[optB86b-vdW on r2SCAN geometries] W (Pm-3n), dissolved Al (remark: the same calculation in r2SCAN missed its lab check on differences between solutes): equilibrium vacancy-mechanism diffusion activation energy Q, measured from its lowest-energy site = 6.17 eV